PBEsol + Landauer transport gives bcc Mo Σ17 (1 -5 5)/(-7 -1 1) asymmetric grain boundary (61.9°) with interstitial O (60 sites prescreened with a machine-learned potential, this one at rank 57 from the most stable, 0.71 solute atoms per square nanometre) (remark: the same calculation in r2SCAN missed its lab check on pure metals' clean boundaries) a ΔRA relative to the clean boundary of 0.046 fΩ m², an area-normalized resistance of 0.944 fΩ m², an average electron reflection coefficient, incident from the (1 -5 5) grain of 52.8 %, an average electron reflection coefficient, incident from the (-7 -1 1) grain of 55.2 % and an area-normalised Landauer conductance, G/A of 0.5719 ×10¹⁵ S/m².